Calculated properties

According to r2SCAN+rVV10, an M-phase (P21/c) Hf$_{0.5}$Zr$_{0.5}$O$_{2}$ (101) film with 8 layers of metal ions and vacuum on both sides (layered Hf/Zr ordering, 3 adsorbed H$_{2}$O per face, 41 Å² surface cell) (remark: not checked against measurements) has a mean cation–O bond length for 3-coordinate O at the surface of 2.09 Å, a mean net Bader charge of surface O coordinated to 3 metal atoms of -1.30 e, an average M–OH bond length for surface OH coordinated to 1 cation of 2.07 Å, an average Bader charge of surface OH bonded to 1 cation of -0.69 e, a mean metal–ligand bond length of surface OH species attached to 2 metal centres of 2.16 Å and an average Bader charge of surface OH bonded to 2 cations of -0.69 e.